Simulation summary

- HfO$_2$(001) (monoclinic, hydroxylated, bridging OH at 7.6 nm⁻²), surface Hf atom (bonded to 6 O, and to F of the adsorbate; 1.2 Å below the adsorbate-free surface's top heavy atom) beside intact adsorbed BF3, 0.95 nm⁻² coverage: r²SCAN ΔSCF on r²SCAN+rVV10 geometries (remark: its lab check passed, but had no case like this; less sure for a transition metal in a compound) core-level Hf 4f7/2 binding-energy shift (relative to the substrate's own line) 0.46 eV, initial-state part of the Hf 4f7/2 shift (relative to the substrate's own line) 0.21 eV, final-state (screening) part of the Hf 4f7/2 shift (relative to the substrate's own line) 0.25 eV